r2SCAN run on monoclinic Ni3IrGe4 [Pm, #6], (1 0 -1) surface, treated as non-magnetic finished: surface formation energy = 1.6 J/m²